Calculated properties

revPBE gives SiTi [Fm-3m, #225] a density of states at the Fermi level of 0.280 states/eV per atom and a mean Fermi velocity of 3.195 10⁵ m/s.
PBEsol gives cobalt monotelluride (CoTe) [P6$_{3}$/mmc, #194] a density of states at the Fermi level of 0.727 states/eV per atom and a mean Fermi velocity of 3.888 10⁵ m/s.